DFT results

crystal & system & functional & remark & Fermi level position above the ZnO VBM where the stable charge state changes between +1 and 0 [eV] & Fermi level position above the ZnO VBM where the stable charge state changes between +1 and -1 [eV] \\
\hline
interstitial H near the interface of amorphous Al2O3 on ZnO(11-20) & 5.5 Å into the ZnO from interface 1, bonded to 1 O at charge +1, bonded to 3 Zn at charge -1 & HISS & one site in one model; one charge is only metastable; the same calculation in HSE06 missed its lab check & 4.97 & 3.80 \\